DFT results

## bare Ru(0001) versus methylated amorphous SiO2 (a model of SiOCH), with 2.8 Si-CH3 and 1.4 OH per nm², initial uptake of bis(ethylcyclopentadienyl)ruthenium after the inhibitor CF3COOH (100 Pa; a full layer wherever it stays), 10 Pa precursor partial pressure
transition-state theory on optB88-vdW//r2SCAN+rVV10 (no better than guessing on published processes) results
remark: r2SCAN+rVV10 missed its lab check on sticking probabilities; first steps on ideal surfaces, not a film's selectivity; one patch of a glass that a learned potential made; the limits are for a further step that takes 1 s or no time; the slab may have a lower form; this approach missed its lab check on selectivity
log10 uptake-rate ratio, Ru(0001) over SiOCH, at 150 °C (lower bound): -33.3
orders of magnitude by which uptake on Ru(0001) is faster than on SiOCH at 150 °C, upper limit: -29.6